Si(100)-(2×1) with Br-saturated dimers (1 Br on each dimer Si), one impact of a neutral 25 eV Kr atom, perpendicular incidence, path 0.93 Å from Br lying 2.1 Å above the top and 0.70 Å from Si lying at the top itself, slab temperature 0 K, depths referenced to the highest host atom, positive downward by r2SCAN molecular dynamics (remark: one trajectory, not a mean) → substrate kinetic energy Ek at 69.5 fs 14.96 eV, substrate kinetic energy Ek at 106.9 fs 10.93 eV, substrate kinetic energy Ek at 190.9 fs 8.42 eV, substrate kinetic energy Ek at 307.9 fs 6.41 eV, substrate kinetic energy Ek at 373.9 fs 7.35 eV, substrate kinetic energy Ek at 415.9 fs 8.55 eV